- Cu11Au7Si2 (space group C2), (021) surface: r²SCAN surface energy σ 1.22 J/m²
- In$_5$Zn$_2$Rh$_5$ (space group Pmn2$_1$, orthorhombic), (010)-oriented surface: r2SCAN+rVV10 surface energy σ 1.15 J/m²
- C14 ZrAl2 (space group P63/mmc), (10-10) surface: r²SCAN surface energy σ 1.79 J/m²
- Sc2CSe (space group P63/mmc), (0001) surface: r²SCAN surface energy σ 1.32 J/m²
- TiHfSr$_2$O$_6$ (space group P2$_1$/c, monoclinic), (011)-oriented surface: r²SCAN surface energy σ 1.25 J/m²
- ThH2S (space group Pmmn, No. 59), (111)-oriented surface: r²SCAN surface energy σ 0.98 J/m²
- Bi$_2$K (space group P4/nmm, tetragonal), (001)-oriented surface: r2SCAN+rVV10 surface energy σ 0.19 J/m²
- Al$_2$ZnSiN$_4$ (space group Pc, monoclinic), (210)-oriented surface: r²SCAN surface energy σ 2.25 J/m²
- PdIn14Ge6S28 (space group P-1), (001) surface: r²SCAN surface energy σ 0.23 J/m²
- TiS$_2$ (space group R$\bar{3}$m, rhombohedral), (0001)-oriented surface: r2SCAN+rVV10 surface energy σ 0.18 J/m²
- AlFe$_6$Mn (space group Cmmm, orthorhombic), (111)-oriented surface: r²SCAN surface energy σ 2.47 J/m²
- B$_2$O$_3$ (space group Pbcn, orthorhombic), (110)-oriented surface: r²SCAN surface energy σ 0.59 J/m² [expt.: B2O3 (phase not stated): mean surface energy = 0.096 J/m² (solid)]